Simulation summary

* monoclinic SrO2 (No. 15), -2.25% isotropic strain within the (001) plane: HSE06+BSE binding energy of the lowest direct exciton 2.462 eV, energy of the lowest bright exciton 4.712 eV, refractive index at 589 nm with excitons 1.841
* orthorhombic Ba4AsBr5 (No. 71): PET-OMat-S (machine-learned potential) bulk modulus 18 GPa
* orthorhombic Sr2CoRuFe2Si4 (No. 21): DFT (PBEsol) elastic Debye temperature 443.7 K
* hexagonal FrInTe2 (No. 194): PET-MAD-S 1.6 (machine-learned potential) shear modulus (Hill average) 12.85 GPa, Young's modulus (Hill average) 33.53 GPa, elastic constant C11 41.25 GPa, elastic constant C12 22.85 GPa, elastic constant C13 17.36 GPa, elastic constant C33 61.89 GPa
* RbK4AuSb2 (R-3m): DFT (PBEsol) (remark: without LO-TO splitting) highest zone-center phonon frequency 171 cm⁻¹
* tetragonal ScW2Al4 (No. 139): r2SCAN meta-GGA lattice constant a 6.604 Å, lattice constant c 5.291 Å, density 7.492 g/cm³, mean distance to the nearest neighbour 2.641 Å
* orthorhombic In4NP2As (No. 38): PET-OMAD-S (machine-learned potential) shear modulus (Hill average) 28.85 GPa, Young's modulus (Hill average) 75.96 GPa, Poisson's ratio (Hill average) 0.317, Vickers hardness (empirical estimate) 4.357 GPa, longitudinal speed of sound in a polycrystal 4.449 km/s, transverse speed of sound in a polycrystal 2.306 km/s
* tetragonal CsRbTe (No. 129), +1.5% isotropic strain within the (001) plane: DFT (PBEsol) (remark: without LO-TO splitting) highest zone-center phonon frequency 79 cm⁻¹
* tetragonal Tl2BiOF5 (No. 107), in the Cs2BiOF5 lattice: PBE0 lowest optical phonon at the zone centre (negative if imaginary) -50.18 cm⁻¹
* triclinic BaSr2Pb3Se5S (No. 1): HSE06 hybrid DFT calculated band gap 2.19 eV
* orthorhombic TiHg (No. 51), in the TiAu lattice: DFT (PBEsol) density of states within about 0.2 eV of the Fermi level 1.117 states/eV per atom, mean Fermi velocity 2.569 10⁵ m/s
* tetragonal AlB4N5 (No. 119): r2SCAN meta-GGA formation energy -1.18 eV per atom